First-principles data

Li4Ba3Ti2N6 (space group P21/c); r2SCANh; calculated minimum vertical gap between the valence and conduction bands 2.25 eV; mass density 4.60 g/cm3; energy relative to competing phases 75 meV/atom
NaLiCo2O4 (space group P63/mmc); HSE06; calculated minimum vertical gap between the valence and conduction bands 4.24 eV
barium chromium osmium oxide Ba<sub>2</sub>CrOsO<sub>6</sub> (space group P-3m1); r2SCAN+U; calculated minimum vertical gap between the valence and conduction bands 1.73 eV
calcium beryllium nitride CaBe<sub>2</sub>N<sub>2</sub> (space group P4/mbm); HSE06; calculated minimum vertical gap between the valence and conduction bands 2.02 eV; mass density 2.66 g/cm3; energy relative to competing phases 42 meV/atom
Ra2ScNbO6 (space group Pma2); HSE06; calculated minimum vertical gap between the valence and conduction bands 3.63 eV
YAsTe (space group Pnma); HSE06; calculated minimum vertical gap between the valence and conduction bands 0.60 eV
CsPO<sub>3</sub> (space group P2<sub>1</sub>/c); r²SCAN; calculated minimum vertical gap between the valence and conduction bands 6.09 eV
Fe<sub>2</sub>SbO<sub>6</sub> (space group Cm); r²SCAN; calculated minimum vertical gap between the valence and conduction bands 0.66 eV